| crystal | system | method | remark | result |
|---|---|---|---|---|
| amorphous InGaZnO4 generated with a cooling rate of 270 K/ps | In atom (neighbours O at 2.10, 2.12, 2.15, 2.17 and 2.25 Å; H at 2.30 Å; nearest metal Zn at 3.07 Å; 2.28 Å from the defect) at an O vacancy holding one H (charge 0; as H on metal; the missing O was bonded to 2 In, 1 Ga and 1 Zn; nearest metals Ga at 1.8 Å, Zn at 2.0 Å, In at 2.3 Å, In at 3.6 Å and In at 3.7 Å) | LAK on r²SCAN geometries | a learned potential made the glass; this form is never the stable one in HSE06 | net s spin on the atom (in its PAW sphere) 0.002 electrons; net p spin on the atom (in its PAW sphere) 0.001 electrons; net d spin on the atom (in its PAW sphere) 0.000 electrons |
| amorphous InGaZnO_x (In/Ga/Zn molar ratio 1/3/6) | H atom (neighbours Ga at 1.64 Å (which has 3 O), In at 2.06 Å (5 O); nearest O at 2.52 and 2.70 Å) at an O vacancy with one H 2.8 Å away (charge 0; as H on metal; the missing O was bonded to 2 In, 1 Ga and 1 Zn; the metals nearest to the vacant site are In at 1.2 Å, Zn at 1.9 Å, Ga at 2.5 Å, In at 3.2 Å and Zn at 3.4 Å) | HSE06 on r²SCAN geometries | a learned potential made the glass; it may ionize in a larger cell; this form is never the stable one in HSE06 | net s spin on the atom (in its PAW sphere) 0.005 electrons |